{"compound": "fluorite-type In₂Au", "system": "molybdenum at the gold position (Mo_Au), 1 in every 8 substituted", "method": "MACE-MPA-0 (machine-learned potential)", "ΔE_sub [eV]": 2.38}